Compound	Symmetry	Functional	Remark	Result
Fm-3m Al(111) on Pm-3m ErMg(110), fit 3	-	r²SCAN+rVV10	-	work of separation W$_{sep}$ 2.25 J/m2; shortest nearest-neighbour distance across the interface 2.75 Å; contact potential difference (CPD) 0.324 eV
Ti$_3$P(110)	Pnma, No. 62	DFT-PBEsol	-	work function Φ 4.05 eV
cubic InP(110) on tetragonal AgGaSe$_2$(101)	-	r²SCAN+rVV10	-	work of separation W$_{sep}$ 0.644 J/m2; shortest nearest-neighbour distance across the interface 2.30 Å; interface dipole potential step ΔV -0.326 eV
cubic KCl(100)/trigonal CaMg$_2$Sb$_2$(10$\bar{1}$1) junction	-	r²SCAN+rVV10 with HSE06 band edges	-	band offset VBM(KCl) − VBM(CaMg$_2$Sb$_2$) -4.83 eV; band offset CBM(KCl) − CBM(CaMg$_2$Sb$_2$) 0.587 eV
Al$_5$Ni$_3$Ta$_3$Hf	Cm, No. 8	DFT-r2SCAN	-	compression modulus 179 GPa
hexagonal PbI$_2$(0001) [4H polytype]/cubic CdTe(111)B junction	-	r²SCAN+rVV10 with HSE06 band edges	-	band offset VBM(PbI$_2$) − VBM(CdTe) -1.72 eV; band offset CBM(PbI$_2$) − CBM(CdTe) -0.811 eV
cubic V$_3$Sn(110) on monoclinic HfO$_2$(10$\bar{1}$)	-	r²SCAN+rVV10	-	shortest nearest-neighbour distance across the interface 2.01 Å; interface dipole potential step ΔV 0.680 eV
cubic LaTe(100) on cubic Sc$_2$O$_3$(100)	-	r²SCAN+rVV10	-	shortest nearest-neighbour distance across the interface 2.28 Å; interface dipole potential step ΔV 1.94 eV
RuW$_2$V$_2$	I4/mmm, No. 139	DFT-r2SCAN	-	compression modulus 276 GPa
V$_2$Ta$_2$TiC$_3$	R$\bar{3}$m, No. 166	DFT-r2SCAN	-	enthalpy of formation -0.70 eV/atom
AuSr gate on amorphous Al$_2$O$_3$	-	DFT-r2SCAN	a learned potential made the glass	electrode work function (WF) after interface cleavage 2.49 eV; W$_{sep}$ (unrelaxed) 1.71 J/m2
Pm-3m HoRh(100) on Fm-3m CaO(100), fit 2	-	r²SCAN+rVV10	this method failed a lab check: work of separation	work of separation W$_{sep}$ 1.59 J/m2